With r2SCAN+U, we obtain for orthorhombic rubidium ferrite a theoretical density of 4.27 g/cm^3 and an energy relative to the most stable decomposition products of -86 meV/atom.
Calculations on the (102) surface of Cs2CoBr4 (Pnma) with r2SCAN+rVV10 yield a γ_surf of 0.22 J/m^2.
Calculations on the (11-20) surface of Na2MgSc2Te5 (P3m1) with r2SCAN+rVV10 yield a γ_surf of 0.65 J/m^2.
Calculations on Sc2AsTe2 (R-3m, #166) with rev-vdW-DF2 yield a theoretical density of 5.42 g/cm^3, an energy relative to the most stable decomposition products of 99 meV/atom and a N(EF) of 0.57 per eV per atom.
With r2SCAN+U, we obtain for Mn2AlO2F3 (P21, #4) an E_form of -2.94 eV/atom.
With DFT (r2SCAN), we obtain for Mg2TaO4 (Cm, #8) a theoretical density of 6.18 g/cm^3, an energy relative to the most stable decomposition products of 88 meV/atom and an energy of cohesion of 6.16 eV/atom.
With DFT (r2SCAN), we obtain for Ga2ReN3 (P63/mmc, #194) a largest atomic magnetic moment of 0.22 Bohr magnetons, a saturation magnetisation μ_0M_s of 0.00 T and a magnitude of the spin polarization at the Fermi level of 0.00 %.
Calculations on fergusonite lutetium orthoniobate (C2/c, #15) with DD-r2SCANH with spin-orbit coupling yield a calculated Eg of 6.01 eV.
With r2SCAN+rVV10, we obtain for Mg2NiP2 (Immm, #71) an E_form of -0.43 eV/atom.
Calculations on NbN2 (C2/m) with DFT (r2SCAN) yield a mean atomic volume of 10.1 Å^3/atom.
With DFT (r2SCAN), we obtain for CuMgMo2N3 (Pm, #6) a total magnetic moment per atom of 0.00 Bohr magnetons per atom.
With DFT (r2SCAN), we obtain for Yb2MnFeO6 (P21/c, #14) an E_form of -2.72 eV/atom.
With DD-RSH-CAM, we obtain for BeCN2 (I-42d, #122) a calculated energy by which the lowest direct gap exceeds the band gap with the DD-RSH-CAM functional of 0.06 eV.
Calculations on Zn2PN3 (Cc) with hybrid DFT (HSE06) yield a calculated smallest valence-to-conduction band separation at the same k-point of 4.25 eV.
With r2SCAN+rVV10, we obtain for Hg2CdSeS2 (Cmc21, #36) a bulk modulus B0 of 59 GPa.
Calculations on TiTaNb3Te2Se6 (P63/mmc) with DFT (PBEsol) (remark: the magnetic order is undecided) yield a total magnetic moment per atom of 0.00 Bohr magnetons per atom.
Calculations on bismuth indate (BiInO3) (Pna21, #33) with hybrid DFT (HSE06) yield a calculated Eg of 4.17 eV.
With r2SCAN+U, we obtain for Li2VO2 (P-3m1, #164) an E_form of -2.07 eV/atom.
With DFT (r2SCAN), we obtain for Gd2Zn2O5 (Pnma) a total magnetic moment per atom of 0.00 Bohr magnetons per atom.
With DFT (r2SCAN), we obtain for PtTi2O6 (Pnc2, #30) an E_form of -2.42 eV/atom.
Calculations on ThCr2Si2-type BaRh2As2 (I4/mmm) with DFT (r2SCAN) yield a bulk modulus B0 of 83 GPa.
With r2SCAN+D4, we obtain for Zr2IrPtGeAs (P21/m, #11) a theoretical density of 11.84 g/cm^3 and a N(EF) of 0.104 per eV per atom.
With r2SCAN+U, we obtain for SrFe8In4V2O24 (P-3m1, #164) a mean atomic volume of 12.3 Å^3/atom.
Calculations on MnAlO3(OH) (Pm, #6) with r2SCAN+rVV10 yield a bulk modulus B0 of 204 GPa.